Compound	Symmetry	System	Theory	Surface energy σ [J/m²]
Bi2CdSn(112) surface	I-42d, #122	-	r2SCAN+rVV10	0.48
TbCrSi	Pnma	(201) surface	r2SCAN	1.55
RbLaSiO4	Pnma	(210) surface	r2SCAN	0.68
Zr2CO	Fd-3m	(311) surface	r2SCAN	2.04
Al9Co2La(10-10) surface	P6/mmm, #191	treated as non-magnetic	r2SCAN	1.35
GaO9V3(100) surface	C2/c, #15	-	r2SCAN	0.65
KPtGa6	P4/nmm	(201) surface	r2SCAN	0.76
Ba2F4O3W(001) surface	Cc, #9	-	r2SCAN+rVV10	0.61
orthorhombic tritantalum pentanitride(023) surface	-	-	r2SCAN+rVV10	1.51
Co3MnScTa(12-32) surface	R3m, #160	-	r2SCAN	2.36
CsGaTe2(100) surface	C2/c, #15	-	r2SCAN	0.17
B2La2Pt5(001) surface	P4/mmm, #123	-	r2SCAN	0.73